Calculated properties

When a hydrogen interstitial defect adjacent to a vacant arsenic site in zinc-blende GaAs (total magnetic moment 1 μB for q = +1 and 0 μB for q = 0) is calculated with HISS (remark: one charge is never the lowest (negative U); one vibration describes it poorly; such barriers missed their lab check, and real ones can be far lower), the classical capture barrier from the configuration-coordinate curves (hole capture at charge 0) is 0.04 eV.

We ran HISS on a fluorine interstitial defect adjacent to a magnesium dopant on a silicon site in 4H-SiC (at a cubic (k) Si lattice site, total spin moment 1 μB in the 0 charge state and 0 μB in the -1 charge state) (remark: from an extrapolated curve; such barriers missed their lab check, and real ones can be far lower) and found that its classical capture barrier from the configuration-coordinate curves (hole capture at charge -1) is 0.43 eV.

When interstitial nitrogen adjacent to an arsenic dopant on a nitrogen site in hexagonal GaN (total magnetic moment 0 μB for q = +3 and 1 μB for q = +2) is calculated with DD-r²SCAN (remark: it has rearranged away from the named sites; one charge is never the lowest (negative U); one vibration describes it poorly; from an extrapolated curve; such barriers missed their lab check, and real ones can be far lower), the classical capture barrier from the configuration-coordinate curves (electron capture at charge +3) is 0.00 eV, the Marcus capture barrier (electron capture at charge +3) is 0.00 eV and the Marcus capture barrier (hole capture at charge +2) is 0.00 eV.

We ran r2SCAN meta-GGA on an iron dopant on a titanium site in rutile TiO₂ (space group P4₂/mnm) (total magnetic moment 4 μB for q = 0 and 5 μB for q = -1) (remark: the carrier changes its orbital on the way; depends on the cell's size; from an extrapolated curve; such barriers missed their lab check, and real ones can be far lower) and found that its classical capture barrier from the configuration-coordinate curves (electron capture at charge 0) is 0.05 eV.